The (0001) surface of Ba2NiF6 (P-3m1) (9.0 Å film) was studied in DFT-PBEsol, where its EA equals 2.25 eV.
Within rev-vdW-DF2, a sheet of TiSn3S7Se (Pm) (1 layer) is found to have an EA of 6.13 eV.
Pb2CsF5 (100) (I4/mmm) (11.8 Å slab) was studied in DFT-PBEsol (remark: doubtful: the cell's symmetry or starting geometry may have kept it from a lower structure), where its EA equals 1.69 eV.
The (100) surface of SrIn2I4 (C2/m) (6.1 Å film) was studied in DFT-PBEsol, where its EA equals 3.25 eV.
YO2 (010) (C2/m) (3.7 Å slab) was studied in DFT-PBEsol, where its EA equals 1.68 eV.
ZnInScSe3 (010) (P2_1/m) (7.8 Å slab) was studied in DFT-HSE06, where its EA equals 3.20 eV.
Within EV93, In2B2As3Sb (010) (Cm) (7.4 Å slab) is found to have an EA of 3.84 eV.
Within optB88-vdW, Ge5Si (001) (P2_1/m) (H-terminated 9.7 Å slab) is found to have an EA of 3.61 eV.
Within DFT (LDA), GaZn2PN4 (100) (I-4) (6.7 Å slab) (remark: doubtful: the cell's symmetry or starting geometry may have kept it from a lower structure) is found to have an EA of 6.14 eV.
Within r²SCAN+D3(BJ), a two-dimensional crystal of Ga2Mg2S2Se3 is found to have an EA of 3.81 eV.
ZnSnO2 (010) (Pm) (15.3 Å slab) was studied in DFT-PBEsol, where its EA equals 3.31 eV.
Within DFT-r2SCAN, ULi6O6 (10-11) (R-3m) (5.2 Å slab) is found to have an EA of 2.52 eV.
Al2InAsSb2 (010) (Imm2) (19.4 Å slab) was studied in DFT-HSE06, where its EA equals 4.06 eV.
Within optPBE-vdW, Zn2Sc2O5 (10-10) (P-3m1) (8.3 Å slab) is found to have an EA of 4.23 eV.
La2GeS5 (100) (Pbam) (3.9 Å slab) was studied in optB88-vdW, where its EA equals 5.40 eV.
A two-dimensional crystal of GaRhSe3 was studied in DFT (LDA), where its EA equals 5.00 eV.